We ran transition-state theory on optB88-vdW//r2SCAN+rVV10 on WCl5 adsorbed on a full inhibitor layer of acetic acid (bound by AcOH + OH* → C2H3O2* + H2O; 3.4 per nm²) on amorphous SiO$_2$ with 4.1 OH/nm² (surface cell area 1.45 nm², p = 10 Pa) (remark: not checked against measurements; one patch of a glass that a learned potential made; the slab has a lower form; with estimated vibrations) and found that its log10 θ$_{eq}$ of the intact molecule at 400 °C, neglecting reactions is -3.9.

When HfCl4 adsorbed on a full inhibitor layer of 2,2,6,6-tetramethyl-3,5-heptanedione (enol) (bound by Hthd → C11H19O2* + ½ H2; 1.9 per nm²) on bare Ru(0001) (1.57 nm² cell, gas at 10 Pa) is calculated with transition-state theory on rev-vdW-DF2//r2SCAN+rVV10 (remark: not checked against measurements; with estimated vibrations), the log10 θ$_{eq}$ of the intact molecule at 250 °C, neglecting reactions is -9.5.

When H2 adsorbed on β-Si3N4(0001) with 6.0 OH and 6.0 NH per nm², carrying the product of O-H* + MoO2Br2 → O-MoO2Br* + HBr (surface cell area 1.50 nm², p = 10 Pa) is calculated with transition-state theory on r2SCAN+rVV10 (remark: not checked against measurements; the reference surface relaxed to a lower form; the slab has a lower form), the log10 θ$_{eq}$ of the intact molecule at 250 °C, neglecting reactions is -8.0.